When the gas-phase dissociation NiCl2(PH3)⁺ → NiCl2 + PH3⁺ is calculated with ωB97M-V//ωB97X-D3(BJ) (remark: not checked against measurements), the dissociation energy (T = 0 K) is 1.34 eV.
When the third intermediate in the aqueous cleavage of the Si-Si bond of SiF-Si at a corner of a ten-atom cage cut from silicon and capped with H, as on a (111) face (a cluster model of silicon) by F⁻ (3 further explicit waters, etchant at 1 mol/L, associative path; at this point: with the bond broken and a new group on the center) is calculated with ωB97M-V/SMD//B3LYP-D4, the central Si atomic charge (IAO) is 1.16 e, the intrinsic atomic orbital (IAO) charge of the departing silicon is -0.30 e and the bond order (Wiberg) of the new Si–O linkage is 0.37.
When the Ge<sub>Si</sub> defect in zincblende SiC (neutral, 1e20 defects/cm³) is calculated with HSE06 (partly with r2SCAN force constants) + T-matrix and Boltzmann transport (remark: the same calculation in r2SCAN missed its lab check), the avg. phonon-defect scattering rate (ΔIFC only, f = 2 THz) is 0.0014 ns⁻¹, the avg. phonon-defect scattering rate (ΔIFC only, f = 3 THz) is 0.0097 ns⁻¹, the avg. phonon-defect scattering rate (ΔIFC only, f = 4 THz) is 0.047 ns⁻¹, the avg. phonon-defect scattering rate (ΔIFC only, f = 6 THz) is 0.52 ns⁻¹, the avg. phonon-defect scattering rate (ΔIFC only, f = 8 THz) is 4.5 ns⁻¹ and the avg. phonon-defect scattering rate (ΔIFC only, f = 12 THz) is 5.6 ns⁻¹.
When the Langmuir–Hinshelwood step acac(a) + NH<sub>3</sub>(a) → Hacac(a) + NH<sub>2</sub>(a) over Mo(111) (Hacac: acetylacetone (enol), acac: acetylacetonate) is calculated with rev-vdW-DF2, the N-H separation at the saddle point for the dissociating bond is 1.43 angstrom, the length of the forming O-H bond in the transition state is 1.17 angstrom, the magnitude of the imaginary frequency at the transition state in the rigid-slab approximation is 1112 1/cm, the transition-state net Bader charge of the adsorbate is -1.50 e and the ZPE correction to the forward barrier is -0.14 eV.
When an O atom (bonded to 3 Ga; 3.66 Å from the defect) at interstitial H (charge -1; as H on metal; nearest metals Ga at 1.5 Å, Zn at 2.7 Å, Ga at 2.8 Å, Ga at 3.0 Å and In at 3.0 Å) in reduced-density amorphous InGaZnO<sub>4</sub> (ρ = 5.24 g cm⁻³) is calculated with r2SCAN (remark: such values missed their lab check; a learned potential made the glass; usually not the lowest form at this charge), the nuclear quadrupole coupling constant C_Q of ¹⁷O is 6.10 MHz and the EFG asymmetry parameter η is 0.11.
We ran rev-vdW-DF2 on SiF<sub>3</sub>I on (131)-oriented C54 TiSi<sub>2</sub> with a mixed Si/Ti terminating layer (crystal axes chosen so that a < b < c) and found that its change in zero-point energy upon adsorption is 0 eV, its Bader net charge Q<sub>ads</sub> is -0.12 e, its adsorption-induced work function shift Δφ for a surface area of 1.11 nm² per adsorbate is -0.31 eV and its highest-frequency harmonic mode of the adsorbate is 952 1/cm.
When SiCl(NH<sub>2</sub>)<sub>2</sub>⁻ formation by electron attachment to gas-phase SiCl<sub>2</sub>(NH<sub>2</sub>)<sub>2</sub> with loss of a neutral chlorine atom is calculated with PBE0-D3(BJ)//ωB97X-D3(BJ) (remark: not checked against measurements), the reaction threshold energy from thermochemistry at 0 K is 3.41 eV.
We ran r2SCAN with HSE06 band edges on P on O's site in α-quartz SiO2 (P3221) (remark: this method missed its lab check on levels) and found that its zero-phonon line energy E<sub>ZPL</sub> for capture of a hole by the defect with charge -1 is 4.97 eV, its Franck-Condon shift d<sub>FC</sub> for capture of a hole by a center of charge -1 is 0.98 eV, its average vibrational quantum for hole capture by a center of charge -1 is 89 meV, its S (Huang–Rhys, lower bound) for h⁺ capture at q = -1 is 11.0, its classical barrier ΔE<sub>b</sub> for non-radiative hole capture in the -1 charge state is 4.09 eV and its PL FWHM (300 K, hole capture, initial charge -1) is 0.72 eV.
We ran PBEsol on the band of the Hf-Cl stretch of Cl bonded to Hf (mixed with the skeletal bend at Hf bonded to three Cl and three O; skeletal bend at Hf bonded to Cl and six O; one mode per cell) at the reacting site after the step O-H* + HfCl4 → O-HfCl3* + HCl on hydroxylated monoclinic HfO2(-111), with 2.3 terminal OH and 2.3 bridging OH per nm² (1.3 nm² cell) (remark: not checked against measurements; the product may have lower forms; less sure, as it couples to atoms that were held; rough, from few k-points) and found that its sum of the two in-plane components of the infrared intensity per cell is 38 km/mol.
We ran RPBE//rev-vdW-DF2 on the elementary step HCN* + * → CN* + H* on Ir(211) and found that its forward activation barrier from the adsorbed reactant is 0.81 eV and its apparent activation barrier, referenced to the gas-phase reactant is -0.61 eV.
We ran PBE0-D3(BJ) on the gas-phase reaction ReEt(CO)5 → ReEt(CO)4 + CO (remark: not checked against measurements) and found that its bond-breaking enthalpy at 298 K is 127.4 kJ mol⁻¹ and its entropy change of the reaction at 298 K and 1 bar is 135 J/(mol K).
When C at the Σ11 (113)[1-10] symmetric tilt grain boundary in fcc Cu (interstitial, 3.14 solute atoms per nm²) is calculated with LAK + Landauer transport (remark: the same calculation in r2SCAN missed its lab check on pure metals' clean boundaries), the ΔRA relative to the clean boundary is 0.396 fΩ m², the areal resistance is 0.463 fΩ m², the electron reflection coefficient R (mean) is 34.3 % and the conductance per area from the Landauer formula is 0.7424 ×10¹⁵ S/m².